Task: estimate the r2SCAN ΔSCF on r2SCAN+rVV10 geometries result for a surface Rh atom (bonded to 9 Rh, and to Br of the adsorbate; level with the adsorbate-free surface's top heavy atom; one of 3 alike) beside adsorbed atomic Br on clean Rh(111) surface (adsorption density 1.01 nm⁻²).
Answer: rhodium 3d5/2 electron binding energy below the Fermi level after calibration against a single experimental peak 306.87 eV, ΔEB(Rh 3d5/2) relative to the substrate line -0.35 eV, initial-state contribution to the substrate-referenced rhodium 3d5/2 binding-energy shift -0.41 eV and Rh 3d5/2 final-state shift vs. the substrate line 0.06 eV